Calculations on ordered CoGe0.5Si0.5 (Pmn2_1) (on the lattice of Pt2GeSi) with PW91 yield a density of states within about 0.2 eV of the Fermi level of 1.003 states/eV per atom.
Calculations on PdTe (palladium telluride) (R-3m) (on the lattice of PtTe) with DFT (LDA) yield a density of states within about 0.2 eV of the Fermi level of 0.523 states/eV per atom and a mean Fermi velocity of 7.304 10⁵ m/s.
With optB88-vdW, we obtain for the Au-In compound Au2In (Amm2) (-1.5% biaxial strain in the (001) plane) a density of states within about 0.2 eV of the Fermi level of 0.261 states/eV per atom.
With TPSS, we obtain for bcc Au (remark: doubtful) a density of states within about 0.2 eV of the Fermi level of 0.283 states/eV per atom.
With DFT-PBE, we obtain for ordered Zr0.2Ti0.8N (C2/m) (-3% uniaxial strain along [010]) a density of states within about 0.2 eV of the Fermi level of 0.394 states/eV per atom.
With DFT-PBEsol, we obtain for a 2D sheet of FeBrCl (on the lattice of CuBrCl) a density of states within about 0.2 eV of the Fermi level of 1.085 states/eV per atom, a spin polarisation near the Fermi level of -100 % and a largest spin moment on one atom of 3.416 μB.
With DFT (LDA), we obtain for HfTaPd2Si4 (Pm) a density of states within about 0.2 eV of the Fermi level of 0.316 states/eV per atom.
With DFT-PBE, we obtain for Cs2CuAlCl6 (cesium copper aluminum chloride) (P4/mmm) (on the lattice of Cs2CuAlBr6) a density of states within about 0.2 eV of the Fermi level of 0.066 states/eV per atom.
Calculations on NbZrO4 (niobium zirconium oxide) (P-4m2) (-2.4% biaxial strain in the (001) plane) with DFT-r2SCAN yield a density of states within about 0.2 eV of the Fermi level of 0.656 states/eV per atom.
Calculations on fcc Ti with DFT-PBE yield a density of states within about 0.2 eV of the Fermi level of 1.718 states/eV per atom, a mean Fermi velocity of 3.392 10⁵ m/s, a shear modulus (Hill average) of 36.90 GPa, a Young's modulus (Hill average) of 99.31 GPa, an elastic constant C11 of 132.3 GPa and an elastic constant C12 of 94.82 GPa. In the lab, Ti (P63/mmc) shows a shear modulus of 45 GPa and a Young's modulus of 110 GPa (approximate).
Calculations on ordered In0.75Ga0.25 (Cmmm) with DFT-r2SCAN yield a density of states within about 0.2 eV of the Fermi level of 0.414 states/eV per atom.
With DFT (LDA), we obtain for Li2InFeO4 (lithium indium iron oxide) (I-4m2) (+3.6% shear strain between [100] and [001]) a density of states within about 0.2 eV of the Fermi level of 0.559 states/eV per atom, a spin polarisation near the Fermi level of -74.73 %, a largest spin moment on one atom of 2.391 μB, an energy relative to the unstrained cell of 2.729 meV/atom and a shear stress of 2.611 GPa.